| compound | case | theory | remark | result |
|---|---|---|---|---|
| isolated slab with 6 metal-atom layers built from bulk ferroelectric Pca21 HfO2 in the (111) orientation | c as the polar axis, (1×2) cell, adsorbates: 2 OH⁻ (positive face) and 2 H⁺ (negative face), defects per 90 Å² cell: 2 Al_Hf and 1 V_O, dopant site: outermost cation layer at the negative polar face | one-shot HSE06 on r2SCAN+rVV10 orbitals and geometries | not checked against measurements; includes a lasting rearrangement of the host | solution energy (taking up corundum and giving off monoclinic HfO2) 0.458 eV per Al |
| a free-standing (0001) film of 7 cation layers cut from wurtzite (P63mc) GaN | 2×2 cell, with 3 × (OH⁻ added on the positive face and H⁺ added on the negative face), doped with 1 Al for Ga per 35 Å² cell, dopants in the outermost cation layer at the polarization's negative face | LDA on r2SCAN+rVV10 geometries | not checked against measurements | solution energy (taking up wurtzite AlN and giving off wurtzite GaN) 0.066 eV per Al |